Calculated properties

Within r2SCAN+rVV10, the reaction Si-O + NH3 → Si-NH2 + H-O of one molecule with one Si-O bond in low-density SiO2 glass (single typical site: bond length 1.63 Å, Si under attack with 4 O neighbors, departing O with 2 Si neighbors and a bond angle of 127°) (remark: this method missed its lab check on reaction energies; the glass is a bond-switching model) is found to have a ΔE_rxn (vs. free molecule + empty glass, negative = favourable) of 0.78 eV.

Within rev-vdW-DF2//r2SCAN+rVV10, the reaction Ga(C2H5)2* → GaC2H5* + H* + C2H4(g) (β-hydride elimination; the group's β H atom goes to a surface Ga atom that is three or more bonds from its site) at two bonded surface atoms (Ga-H and Sb-Ga(C2H5)2) on otherwise clean GaSb(110) surface (periodic surface cell, 1.58 nm²) (remark: not checked against measurements) is found to have a reaction energy including product desorption of 1.30 eV, a reaction energy with products still adsorbed of 0.80 eV and a desorption energy of the gaseous product of 0.50 eV.

Within r2SCAN+rVV10//rev-vdW-DF2, the surface reaction SiI_ads → I_ads + Si_ads on the mixed Co–Si termination of CoSi2(110) (remark: not checked against measurements) is found to have a reaction energy with each species adsorbed separately of 0.06 eV.

the reaction C2* → 2 C* on Al/Co-terminated CoAl(110) precovered with 6.6 AlCl per nm² (0.91 nm² cell) was studied in r2SCAN+rVV10//rev-vdW-DF2 (remark: not checked against measurements; the slab's lower magnetic state isn't used), where its reaction energy with each species adsorbed separately equals -0.23 eV.

Within r2SCAN on r2SCAN+rVV10 geometries, the reaction As-Se + HF → As-F + H-Se of one molecule with one As-Se bond in glassy As2Se3 (single reaction site picked for a low TS: breaking bond 2.49 Å, first shell of attacked As 3 Se, first shell of leaving Se 2 As, angle at leaving atom 90°) (remark: the same calculation in r2SCAN+rVV10 missed its lab check on reaction energies; a learned potential made the glass) is found to have a ΔE_rxn (vs. free molecule + empty glass, negative = favourable) of 0.47 eV.

Within RPBE//rev-vdW-DF2, CH2NH* → CH2* + NH* on the Si-terminated HfSi(210) surface (b < c < a) (remark: not checked against measurements) is found to have a reaction energy with each species adsorbed separately of -0.92 eV.

The reaction La-O + H2 → La-H + H-O of one molecule with one La-O bond in glassy La2Si2O7 (for one 2.43 Å bond chosen as representative, with 8 O around the La under attack and 1 Si plus 2 La around the leaving O, at 108° and 157° to the bond) was studied in rev-vdW-DF2 on r2SCAN+rVV10 geometries (remark: the same calculation in r2SCAN+rVV10 missed its lab check on reaction energies; a learned potential made the glass; other bonds change too; the search is unsure in glasses with a metal; the attacked bond doesn't fully break), where its ΔE_rxn (vs. free molecule + empty glass, negative = favourable) equals 1.75 eV.

The etch step F2(g) → F (on a further Si and a further Si) + F (on the site's neighbour Si), with the surface's Si-Si parted (the first reaction of F2 near the Si-Si dimer bond of (*Si)2(*SiH)SiH; biaxially strained by -2%) on dimerized Si(100)-(2×1) with one terminal Si-H bond per dimer atom (supercell cross-section 1.14 nm²) was studied in rev-vdW-DF2//r2SCAN+rVV10 (remark: not checked against measurements), where its ΔE_rxn from isolated reactants to product equals -5.70 eV.

the reaction AlH2(hfac)* → AlH(hfac)* + H* on Cu(111) (hfac: hexafluoroacetylacetonate) was studied in optB88-vdW//rev-vdW-DF2 (remark: this method puts whole depositions too far uphill; a bond is so stretched that an adsorbate may be little more than its pieces), where its reaction energy with each species adsorbed separately equals -0.28 eV.

Within rev-vdW-DF2, the reaction HfCpCl3* → HfCl3* + (Cp)* on Hf/N-terminated HfN(100) (remark: this method puts whole depositions too far uphill) is found to have a reaction energy with each species adsorbed separately of 0.46 eV.

decomposition of adsorbed W(CO)3 to adsorbed W(CO)2 and adsorbed CO on the W(110) surface was studied in r2SCAN+rVV10//rev-vdW-DF2 (remark: this method puts whole depositions too far uphill), where its reaction energy with each species adsorbed separately equals -0.17 eV.

Within rev-vdW-DF2 on r2SCAN+rVV10 geometries, the reaction Si-Si + CH3OH → Si-OCH3 + H-Si of one molecule with one Si-Si bond in amorphous Si40C44H60 (SiC:H, [H] = 42 at.%) (on average for 3 bonds taken as representative) (remark: the same calculation in r2SCAN+rVV10 missed its lab check on reaction energies; the glass is a bond-switching model; many such bonds gave no path) is found to have a ΔE_rxn (vs. free molecule + empty glass, negative = favourable) of 0.86 eV.